First-principles data

| Crystal | Space group | Case | Functional | Minimum K/Pa site-exchange energy [eV] |
|---|---|---|---|---|
| KPaAs₂ | R-3m | elements: K and Pa | r2SCAN+rVV10 | 3.49 |